1. polar o-phase (Pca21) Hf0.5Zr0.5O2 (010) film with 6 layers of metal ions and vacuum on both sides, P ∥ c, alternating Hf/Zr planes, unpassivated: r²SCAN+rVV10 (remark: not checked against measurements) tensile surface stress along the 5.06 Å in-plane lattice vector (compression negative) -2.21 N/m, surface stress σ_s perpendicular to the 5.06 Å cell vector (negative if compressive) 1.13 N/m, absolute shear surface stress along the 5.06 Å lattice vector 0.08 N/m
2. clean Mo(110) surface, N atom (in C6H18N3Ti; bonded to 2 C and Ti) of the adsorbed product of the step Ti(NMe2)4 → Ti(NMe2)3* + NMe2*, adsorbate coverage of 0.89 per nm²: PBEsol ΔSCF on r²SCAN+rVV10 geometries (remark: not checked against measurements; the product may have lower forms; the hole is probably overscreened in this small cell) XPS chemical shift of N 1s relative to nitrogen bonded to 2 C and Ti in gaseous tetrakis(dimethylamido)titanium, corrected by adding the adsorbate-free substrate's work function -0.12 eV
3. amorphous gallium-zinc oxide (1:2 Ga:Zn), O atom (neighbours Ga at 1.79 Å (which has 3 O), Zn at 1.94 Å (4 O), Zn at 1.96 Å (4 O); 3.23 Å from the defect) at an O vacancy (charge +1; the missing O was bonded to 1 Ga and 2 Zn; nearest metals Zn at 1.7 Å, Ga at 1.9 Å, Zn at 2.5 Å, Zn at 3.4 Å and Zn at 3.4 Å): LAK on r²SCAN geometries (remark: a learned potential made the glass; this form is never the stable one in HSE06) N_s↑ − N_s↓ in the atom's PAW sphere 0.003 electrons, p component of the local spin magnetization in the PAW sphere 0.060 electrons
4. pseudomorphic Zn on V(110): rev-vdW-DF2 (remark: the same calculation in r2SCAN+rVV10 missed its lab check on wetting) film growth energy per atom for ML 1 with unstrained bulk metal as the reference (negative sign = wetting) -0.61 eV, ΔE per atom for adding monolayer 2 from unstrained bulk metal -0.10 eV, ΔE per atom for adding monolayer 3 from unstrained bulk metal 0.01 eV, first-monolayer wetting energy per unit area relative to the bulk metal (negative = wetting) -1.57 J/m^2, adsorption energy per atom of the first monolayer, free-atom reference (positive = exothermic) 1.72 eV